Computed values

GaMn5 in Cmmm, no. 65 | LDA | D(E) averaged from about 0.2 eV below to about 0.2 eV above EF 1.154 states/eV per atom | electron spin polarization in an energy window around EF 36.71 % | maximum site-projected spin moment 2.422 Bohr magnetons